| Crystal | Theory | Remark | E_TS − E_IS, with the adsorbed reactant as initial state [eV] |
|---|---|---|---|
| reaction Ti(CH3NCH2)(N(CH3)2)* → Ti(N(CH3)2)* + CH3NCH2* on Si-terminated TiSi(210) (axes b < c < a) | RPBE//rev-vdW-DF2 | the saddle has no imaginary mode on a rigid slab | 1.26 |